According to r2SCAN, the (110) surface of HfCoAs in F-43m (remark: on (110), next to As, Co and Hf) has an energy of N2's fragments side by side in r2SCAN of -1.48 eV.

At the r2SCAN level, the (101) surface of V5S8 in P2/m (remark: on the first side of (101), next to S and V) shows an energy of N2's fragments side by side in r2SCAN of 1.11 eV.

According to r2SCAN, FeBe2(111) in Fd-3m, cubic (remark: on the Fe side of (111), next to Be and Fe) has an energy of N2's fragments side by side in r2SCAN of -1.14 eV.

According to r2SCAN, the (11-20) surface of TiRu3Al2 in P-3m1 (remark: on (11−20), next to Al, Ru and Ti) has an energy of N2's fragments side by side in r2SCAN of -1.78 eV.